| crystal | symmetry | theory | holes' deformation potential [eV] |
|---|---|---|---|
| barium lanthanum silver selenide Ba2LaAg5Se6 | C2/m | strained cells' levels (r2SCAN, without spin-orbit coupling) | 1.7 |